Calculated properties

Q: What does DFT (PBE) give for TaScO4 (P-4m2)?
A: The directionally averaged hole effective mass (harmonic mean) is 1.324 m0.

Q: What does r²SCAN+rVV10 give for Ti2HfBaO7 (Imma) (remark: doubtful: the result may have an error that comes from the set-up or the analysis)?
A: The directionally averaged hole effective mass (harmonic mean) is 0.710 m0.